Computed values

Y12Fe5Pb (Immm), temperature: 300; Boltzmann equation in r2SCAN (remark: without scattering by electrons or spins; metallic, and in good metals electrons carry most of the heat; the lattice part leaves out scattering by electrons, so may be too high); mean lattice thermal conductivity at 300 K by the Boltzmann equation in r2SCAN: 2.18 W/(m K); lattice thermal conductivity in its worst direction at 300 K by the Boltzmann equation in r2SCAN: 1.95 W/(m K); ratio of the best direction's lattice thermal conductivity to the worst's at 300 K by the Boltzmann equation in r2SCAN: 1.21
W4Fe4Si3As (P-43m), temperature: 300; Boltzmann equation in r2SCAN (remark: without scattering by electrons; metallic, and in good metals electrons carry most of the heat; the lattice part leaves out scattering by electrons, so may be too high); mean lattice thermal conductivity at 300 K by the Boltzmann equation in r2SCAN: 29.05 W/(m K); lattice thermal conductivity in its worst direction at 300 K by the Boltzmann equation in r2SCAN: 29.05 W/(m K); ratio of the best direction's lattice thermal conductivity to the worst's at 300 K by the Boltzmann equation in r2SCAN: 1.00